| Formula | Symmetry | Case | Functional | Remark | Result |
|---|---|---|---|---|---|
| orthorhombic RuNiSi2 | Pmn21, no. 31 | - | MACE-MPA-0 (machine-learned potential) | - | bulk elastic modulus 190 GPa |
| Sn2SiGeO8 | P1 | -0.8% biaxial strain in the (010) plane | PET-MAD-S 1.6 (machine-learned potential) | - | volume 18 Å³ per atom |
| trigonal TaW3S4Se4 | P3m1, no. 156 | - | r²SCAN | doubtful | density of states within about 0.4 eV of the Fermi energy 0.186 states/eV per atom |
| W3S4Se2 | - | ultrathin sheet | GLLB-SC | doubtful | hole effective mass mh* harmonically averaged over directions 0.415 m_0 |
| elpasolite Cs2NaInCl6 | - | -0.8% isotropic strain within the (001) plane | PBEsol | - | ρ 3.583 g/cm^3; average nearest-neighbour interatomic distance 2.763 Å; d_min(Cl–first shell) 2.506 Å; longest Cl bond length in the first coordination shell 2.750 Å; (001) out-of-plane strain 0.421 % |
| InGaP2 | P3m1 | - | PBEsol | - | volume 23 Å³ per atom |
| rhombohedral Ta3Nb3Pb2 | R32, no. 155 | - | WC | - | density of states within about 0.2 eV of the Fermi energy 1.136 states/eV per atom |
| tetragonal PtNi3AuZn3 | P-4m2, no. 115 | under biaxial strain of +1.6% in the (100) plane, other dimensions fixed | PBE | doubtful: the average over energy may be far from the value at the Fermi level itself, and can even change the other way | density of states within about 0.2 eV of the Fermi energy 0.689 states/eV per atom |